## FrPb(CO3)F (P-6m2)
r2SCAN meta-GGA results
density of states effective mass for electrons: 0.66 m₀
effective conduction band density of states (300 K): 1.3e+19 per cm³
energy separation between the two lowest conduction bands: 1.94 eV
effective mass of holes: 0.94 m₀
hole DOS mass m$_{dh}$: 1.6 m₀
effective density of states at the valence band edge at room temperature: 5.2e+19 per cm³